* amorphous In$_2$O$_3$, O atom (bonded to 4 In; 3.10 Å from the defect) at interstitial H (charge -1; as a hydroxyl; nearest metals In at 2.6 Å, In at 2.7 Å, In at 3.0 Å, In at 3.1 Å and In at 3.2 Å): LAK on r²SCAN geometries (remark: such values missed their lab check; a learned potential made the glass; it may ionize in a larger cell; metals trap two of the electrons, and in HSE06 such forms are almost never as stable as charge +1; includes a lasting rearrangement of the glass) ¹⁷O quadrupole coupling C_Q (eQV_zz/h) 2.09 MHz
* amorphous indium gallium zinc oxide with an atomic ratio of In:Ga:Zn = 2:1:1, O atom (neighbours Zn at 1.93 Å (which has 4 O), In at 2.09 Å (6 O), In at 2.13 Å (5 O); 2.47 Å from the defect) at interstitial H (charge -1; as H on metal; nearest metals In at 1.8 Å, In at 2.3 Å, Zn at 2.4 Å, Zn at 3.0 Å and Zn at 3.1 Å): r²SCAN (remark: such values missed their lab check; a learned potential made the glass; usually not the lowest form at this charge) ¹⁷O quadrupole coupling C_Q (eQV_zz/h) 4.74 MHz, EFG tensor asymmetry 0.22